SmScO3 [Pnma] was studied in r²SCAN, where its ε$_∞$ (r2SCAN) equals 4.47. The (3 1 $\bar{1}$) face of Hf$_2$Cr$_2$C$_3$ [C2/m] was studied in r²SCAN, where its surface energy per unit area equals 1.92 J/m^2. Within r²SCAN, the (10-14) surface of Rh2O3 [R-3c] is found to have a surface energy per unit area of 1.94 J/m^2. The (110) surface of CuZn2GaTe4 [I-42m] was studied in r2SCAN+rVV10, where its electron affinity χ from a semilocal functional equals 3.83 eV and its VBM depth below vacuum (semi-local functional) equals 5.00 eV. Within r²SCAN, Fe$_5$GaGe$_2$ [I4/mmm] is found to have a formation enthalpy of 0.01 eV per atom. A neutral $\mathrm{V_{Ga}}$ center in LaPtGa$_2$ [Cmcm] was studied in r²SCAN, where its change in net spin moment caused by a single vacancy equals 0.00 μB. The (1 1 0) face of Hg$_7$Cd$_{24}$NbTe$_{32}$ [Cm] was studied in r2SCAN+rVV10, where its surface energy per unit area equals 0.47 J/m^2. β-trisilicon tetranitride [P6$_3$/m] was studied in G0W0@r2SCAN, where its theoretical direct–fundamental quasiparticle gap difference (G₀W₀, electron–hole interaction neglected) equals 0.23 eV. Ce2Mn2Co15 [R-3m] was studied in r²SCAN, where its volume equals 13.0 Å³/atom. MAX-phase niobium gallium carbide was studied in r²SCAN, where its D$_{calc}$ equals 7.68 g/cm³, its decomposition energy ΔE$_d$ (compound minus competing phases) equals -16 meV/atom, its cohesive energy (E$_{coh}$) equals 6.42 eV per atom and its density of states at the Fermi level equals 0.43 per eV per atom. As measured, it has a density of 7.73 g/cm³ (theoretical density from lattice parameters). Within an optimally tuned hybrid (PBE-based), Ra$_2$WO$_5$ [P1] is found to have a tuned short-range exact-exchange mixing parameter of 24.9 % and a second central moment of the Wannier function used in the tuning procedure of 2.42 Å². Within r2SCAN+rVV10, KRe$_2$O$_4$F$_7$ [P2/c] is found to have a modulus of elasticity in shear of 15 GPa and a tensile modulus of 36 GPa. Within r²SCAN, Sr4CoTaO8 [Cmmm, No. 65] is found to have a magnetization M of 0.00 μB per atom. Hg3Bi4Sb2 [C2/c] was studied in r²SCAN, where its formation enthalpy equals 0.04 eV per atom. Within r2SCAN+rVV10, HfSn$_2$F$_8$ [C2/m] is found to have a formation enthalpy of -3.16 eV per atom. The (10$\bar{1}$0) face of Hf$_5$Sb$_3$ [P6$_3$/mcm] was studied in r²SCAN, where its surface energy per unit area equals 1.13 J/m^2.